First-principles data

sinoite (disilicon dinitride oxide), (010)-oriented surface, 5.5 Å film by r2SCAN => electron affinity (EA) 3.39 eV
VFe2Al (Fm-3m) by r2SCAN => density of states N(E) averaged over approximately EF ± 0.4 eV 0.108 states/eV per atom
Pb2TeS (#123) by LDA (remark: doubtful: it includes the strain energy of another functional's geometry) => mixing enthalpy with respect to Fm-3m PbS and Fm-3m PbTe 89.49 meV per atom
AlTaO4 (C2/m), (001) surface, 18.4 Å film by PBEsol => average distance from each atom to its closest neighbor 1.865 Å, film thickness measured between the outermost atomic centers 16.90 Å, shortest interatomic distance 1.794 Å